Simulation summary

Crystal; Space group; System; Theory; Result
CdSnBi2; I-42d; (110) surface, 7.1 Å film; r²SCAN; ionization potential (IP) 4.43 eV
hexagonal AlAu; P63/mcm, no. 193; (0001) surface plane, d_slab = 7.1 Å; MACE-MPA-0 (machine-learned potential); surface energy 0.75 J m-2
monoclinic GaInTe3; P21/c, no. 14; (001) surface plane, d_slab = 11.0 Å; HSE; calculated bandgap 1.51 eV
V2Mo2Al3; R-3m; Ta substituting for Mo, 1 in 8; r2SCAN+D3(BJ)+SOC; N(E) within ~0.4 eV of EF 0.592 states/eV per atom